DFT results

r²SCAN predicts that Mg2HfZr7Zn2 [I4mm] (+2% uniaxial strain along [001]) has a mean atomic volume of 22 Å^3/atom.

LDA gives Ca3Ga2Sb4 (calcium gallium antimonide) [C2/c] a mean atomic volume of 28 Å^3/atom.

BEEF-vdW predicts that MgCdTe2 (magnesium cadmium telluride) [R3m] (-3% uniaxial strain along [0001]) has a mean atomic volume of 36 Å^3/atom.

r2SCAN+D3(BJ) predicts that HgGa4As4S [R3m] has a mean atomic volume of 23 Å^3/atom.